Simulation summary

r²SCAN+SOC predicts that BeCd3Te4 [No. 121] has a undoped Seebeck coefficient (a, 900 K) of -521 μV/K and a undoped Seebeck coefficient (c, 900 K) of -451 μV/K.
r²SCAN+U gives 6H-perovskite CoBa3Sb2O9 a percent change of axes for 1 percent of volume (a) of 0.35 and a percent change of axes for 1 percent of volume (c) of 0.30.
r²SCAN+rVV10 gives InAgGeSe4 [No. 82] (at 300 K) a frequency below which heat is carried (50%) of 25 cm-1 and a frequency below which heat is carried (90%) of 50 cm-1.
r²SCAN+rVV10 predicts that CdCa2As2 [No. 36] has a mean on site force constant (Ca) of 71 N/m, a mean on site force constant (Cd) of 93 N/m and a mean on site force constant (As) of 102 N/m.